First-principles data

At the PBEsol level, Pd1 Te5 (space group P2/m) shows an average DOS within approximately ±0.4 eV of the Fermi level of 0.452 states/eV per atom.